Calculated properties

Task: estimate the r2SCAN on HSE06 geometries result for the Zn_Si–Ni_i pair in Si (charge 0, spin 1, about C3v symmetry, nucleus: Ni with 1 Zn at 2.30 Å and 6 Si at 2.48 to 2.59 Å, part of the defect and with the most spin) (remark: transition-metal guests' couplings missed their lab check; the ground state is unsure; much of the isotropic part may be the PAW potential's error; the orbital term is left out, and may be large).
Answer: isotropic component of the nickel-61 hyperfine tensor 31.3 MHz